First-principles data

GGA-PBEsol gives BaNiO3 (P63mc, No. 186) (uniaxially strained by +1.5% along [11-20]) (remark: without LO-TO splitting) a highest optical phonon frequency at Γ of 639 cm-1.
EAM (force field) gives Ti3Co6NiPt2 (C2/m, No. 12) (remark: doubtful: it relaxed to a cell whose proportions differ from the given one's by over 8%) a bulk modulus B of 174 GPa.